Calculated properties

LaAl₃Si (I4mm, #107), point defect Ga_Al (5-fold site), sublattice concentration 1/15 by r2SCAN -> DOS near E_F (about ±0.4 eV) 0.407 states/eV per atom
Zr₂Cu₂GeSiAs₂ (P4̄m2, #115), neutral point defect As_Cu (site 2 of 2), 32 atoms/cell by PBEsol -> DOS near E_F (about ±0.4 eV) 0.284 states/eV per atom
Sn₃Se₄ (R3̄m, #166), neutral point defect Oᵢ, 28 atoms/cell by r2SCAN -> DOS near E_F (about ±0.4 eV) 0.340 states/eV per atom
Hf₂PdNiSi₄ (Pm, #6), neutral point defect Pd_Si (site 3 of 4), 32 atoms/cell by r2SCAN -> DOS near E_F (about ±0.4 eV) 0.450 states/eV per atom
bcc indium metal, point defect La_In, sublattice concentration 1/32 by r2SCAN (remark: doubtful) -> DOS near E_F (about ±0.4 eV) 0.519 states/eV per atom
Cu₅AlP (P4/mmm, #123), neutral point defect V_Cu (12-fold site), 28 atoms/cell by HSE12s -> DOS near E_F (about ±0.4 eV) 0.261 states/eV per atom
Zr₆TiC₇ (R3̄m, #166), neutral point defect Nᵢ, 42 atoms/cell by r2SCAN -> DOS near E_F (about ±0.4 eV) 0.192 states/eV per atom
MnFeCo₂ (I4̄m2, #119), neutral point defect V_Mn, 32 atoms/cell by PBEsol (remark: doubtful: the cells may be in different spin or electronic states, so their differences needn't come from the stated change) -> DOS near E_F (about ±0.4 eV) 1.465 states/eV per atom, spin polarization near the Fermi level -1.25 %, net μ_spin per cell 25.75 μ_B